{"compound": "reaction [Sr(C₆H₅O₂)(H₂O)₇]⁺ ⇌ [Sr(C₆H₄O₂)(H₂O)₆] + H₂O + H⁺ in aqueous solution", "system": "ligand, in any protonation state: catecholate", "method": "ωB97M-V/SMD//B3LYP-D4 with no outer waters and a literature proton hydration energy", "remark": "this method missed its lab check; the method's mean absolute error on like measurements is 4.1 log units", "pK_a at 25 °C": 10.5, "standard-state reaction Gibbs free energy (25 °C) [kJ/mol]": 59.9}
{"compound": "single In adatom at a square-microfacet (A-type) step on the Ir(111) surface", "method": "r²SCAN+rVV10", "energy change for attachment to the step from the lower terrace, relative to the terrace site [eV]": -1.216}
{"compound": "ruthenium monosilicide", "space_group": "Pm3̄m", "system": "tungsten on the ruthenium site (W(Ru)), chemical-potential range limited by precipitation of the pure elements or by vacancies forming spontaneously, without other compounds as competing phases", "method": "PBEsol on r²SCAN geometries", "remark": "not checked against measurements; may not be converged with the cell's size", "solution energy of W under Ru-rich conditions, relative to bulk W [eV]": 0.89, "solution energy of W under Si-rich conditions, relative to bulk W [eV]": -0.03}
{"compound": "conversion of adsorbed CH₃OH to adsorbed CH₂OH plus adsorbed hydrogen on Ru(0001) covered beforehand by 1.3 DMBD per nm²", "system": "1.59 nm² cell, dmbd: 2,3-dimethylbutadiene", "method": "harmonic transition-state theory on RPBE//rev-vdW-DF2", "log10 k_fwd (s⁻¹) at 200 °C": 3.5, "log10 k_fwd (s⁻¹) at 300 °C": 5.0, "log10 k_fwd (s⁻¹) at 400 °C": 6.1, "common logarithm of the rate constant of the back reaction in s⁻¹ per site, at 300 °C and unit coverages": 5.6}